DFT results

Q: What does HSE06 give for YAuAgAl (space group Imm2, orthorhombic)?
A: The volume is 19.7 Å³/atom.

Task: estimate the HSE06+D3(BJ) result for Hf3Se4Te2 (space group P3m1).
Answer: volume 25.2 Å³/atom

Task: estimate the r2SCAN result for Re3Si4 (space group I4/mmm, tetragonal) (under 8 GPa).
Answer: volume 12.6 Å³/atom

Q: What does vdW-DF3-opt2 give for TiMoSSe3 (space group P3m1, trigonal)?
A: The volume is 20.3 Å³/atom.